Within HSE06 (relaxed in HSE06), the Cl_O defect in a-Ga-Zn-O (Ga/Zn = 1/2) (O site, original bond lengths 1.89 Å (Ga) and 1.96, 2.01, 2.02 Å (Zn)) (remark: a learned potential made the glass; not checked against measurements; one site in one model) is found to have a Fermi level, counted upwards from the conduction band minimum, at which the ion takes two electrons and parts into a neutral O vacancy and a distant ion (charge +1) of 0.27 eV.